Simulation summary

Compound & Symmetry & Method & Result \\
\hline
GaRh$_{2}$Sr & R-3m & DFT-r2SCAN & elastic tensor component C$_{11}$ 180 GPa; elastic tensor component C$_{12}$ 74.3 GPa; elastic tensor component C$_{13}$ 76.5 GPa; elastic tensor component C$_{33}$ 184 GPa; elastic tensor component C$_{44}$ 32.1 GPa; elastic tensor component C$_{14}$ 8.4 GPa \\
BaNi(CO3)2 & R-3 & r²SCAN+U & elastic tensor component C$_{15}$ -12.2 GPa \\
Cl$_{3}$S$_{8}$Sb & P-1 & r²SCAN+rVV10 & elastic tensor component C$_{11}$ 20.1 GPa; elastic tensor component C$_{12}$ 6.3 GPa; elastic tensor component C$_{13}$ 8.6 GPa; elastic tensor component C$_{22}$ 18.1 GPa; elastic tensor component C$_{23}$ 5.5 GPa; elastic tensor component C$_{33}$ 19.2 GPa \\
HfSc$_{4}$ & Cmmm & DFT-r2SCAN & elastic tensor component C$_{44}$ 25.6 GPa; elastic tensor component C$_{55}$ 39.6 GPa; elastic tensor component C$_{66}$ 43.4 GPa \\
Ag$_{2}$Sr$_{2}$Zn$_{15}$ & R-3m & DFT-r2SCAN & elastic tensor component C$_{11}$ 134 GPa; elastic tensor component C$_{12}$ 47.3 GPa; elastic tensor component C$_{13}$ 41.4 GPa; elastic tensor component C$_{33}$ 134 GPa; elastic tensor component C$_{44}$ 32.4 GPa; elastic tensor component C$_{14}$ -0.2 GPa \\
SSeSn & Pmn2$_{1}$ & r²SCAN+rVV10 & elastic tensor component C$_{44}$ 10.0 GPa; elastic tensor component C$_{55}$ 8.4 GPa; elastic tensor component C$_{66}$ 44.2 GPa \\
MgIrAl5 & P4/mmm & DFT-r2SCAN & elastic tensor component C$_{11}$ 207 GPa; elastic tensor component C$_{12}$ 36.5 GPa; elastic tensor component C$_{13}$ 83.0 GPa; elastic tensor component C$_{33}$ 113 GPa; elastic tensor component C$_{44}$ 61.6 GPa; elastic tensor component C$_{66}$ 17.9 GPa \\
Sr2RhCu & R3m & r²SCAN+rVV10 & elastic tensor component C$_{11}$ 76.0 GPa; elastic tensor component C$_{12}$ 30.0 GPa; elastic tensor component C$_{13}$ 9.5 GPa; elastic tensor component C$_{33}$ 36.8 GPa; elastic tensor component C$_{44}$ 4.7 GPa; elastic tensor component C$_{14}$ 2.2 GPa \\
Ni2HfSn & P63/mmc & DFT-r2SCAN & elastic tensor component C$_{11}$ 281 GPa; elastic tensor component C$_{12}$ 134 GPa; elastic tensor component C$_{13}$ 104 GPa; elastic tensor component C$_{33}$ 252 GPa; elastic tensor component C$_{44}$ 77.2 GPa \\
Ca$_{2}$Rh$_{3}$RuSi$_{4}$ & P-4m2 & DFT-r2SCAN & elastic tensor component C$_{11}$ 245 GPa; elastic tensor component C$_{12}$ 107 GPa; elastic tensor component C$_{13}$ 73.4 GPa; elastic tensor component C$_{33}$ 182 GPa; elastic tensor component C$_{44}$ 74.2 GPa; elastic tensor component C$_{66}$ 122 GPa \\
Pr5Ru3Al2 & I213 & DFT-r2SCAN & elastic tensor component C$_{11}$ 124 GPa; elastic tensor component C$_{12}$ 53.7 GPa; elastic tensor component C$_{44}$ 28.5 GPa \\
BiCrO4F & C2/m & DFT-r2SCAN & elastic tensor component C$_{11}$ 72.6 GPa; elastic tensor component C$_{12}$ 23.2 GPa; elastic tensor component C$_{13}$ 40.2 GPa; elastic tensor component C$_{22}$ 167 GPa; elastic tensor component C$_{23}$ 25.6 GPa; elastic tensor component C$_{33}$ 105 GPa \\
La2GaSi & P21/m & DFT-r2SCAN & elastic tensor component C$_{46}$ 8.7 GPa \\
PdSiTe$_{4}$ & C2/m & r²SCAN+rVV10 & elastic tensor component C$_{44}$ 38.6 GPa; elastic tensor component C$_{55}$ 17.1 GPa; elastic tensor component C$_{66}$ 14.2 GPa; elastic tensor component C$_{15}$ -2.1 GPa; elastic tensor component C$_{25}$ -4.4 GPa; elastic tensor component C$_{35}$ -10.3 GPa \\
Au$_{4}$Sn$_{2}$Sr$_{3}$ & C2/m & DFT-r2SCAN & elastic tensor component C$_{11}$ 78.1 GPa; elastic tensor component C$_{12}$ 52.0 GPa; elastic tensor component C$_{13}$ 37.4 GPa; elastic tensor component C$_{22}$ 106 GPa; elastic tensor component C$_{23}$ 42.8 GPa; elastic tensor component C$_{33}$ 82.1 GPa \\
magnesium hexafluorogermanate (MgGeF$_{6}$) & R-3 & DFT-r2SCAN & elastic tensor component C$_{15}$ -6.6 GPa \\